DFT results

When an O atom (neighbours Ga at 1.93 Å (which has 5 O), Zn at 2.00 Å (4 O), Ga at 2.00 Å (5 O), In at 2.32 Å (6 O); 2.28 Å from the defect) at an O vacancy holding one H (charge -1; as H on metal; the missing O was bonded to 1 In, 1 Ga and 2 Zn; nearest metals Zn at 1.6 Å, Zn at 1.9 Å, Ga at 2.2 Å, In at 2.6 Å and Ga at 3.0 Å) in a-InGaZnO4 (cooling rate 3 K/ps) is calculated with r2SCAN meta-GGA (remark: such values missed their lab check; a learned potential made the glass; metals trap two of the electrons, and in HSE06 such forms are almost never as stable as charge +1), the quadrupole coupling C_Q of ¹⁷O is 2.10 MHz and the field-gradient asymmetry η is 0.37.